Simulation summary

Crystal  Space group  Method  m_e* [mₑ]
rhombohedral Ti₂MnNiO₆  #146  r²SCAN+U  12.00
orthorhombic U₃RbO₉  #65  r²SCAN+U  28.00
tetragonal NpSrKO₄  #107  r2SCAN meta-GGA  3.80
US2I2  C2/m  r²SCAN+rVV10  21.00
orthorhombic CdLaRbS₃  #63  r²SCAN+rVV10  0.36
monoclinic TiMg₃Li₂O₆  #12  r2SCAN meta-GGA  2.30
orthorhombic Ta₃UO₁₀  #70  r²SCAN+U  26.00
monoclinic SrRbPS₄  #11  r²SCAN+rVV10  0.84
Li2Tl2ThS4  C2/m  r2SCAN meta-GGA  0.58
KAgScBr6  C2  r²SCAN+rVV10  6.10
triclinic CoCuBrCl₃  #1  r²SCAN+U+rVV10  6.00
Cs2MnV2O6Br2  Cmm2  r²SCAN+U  20.00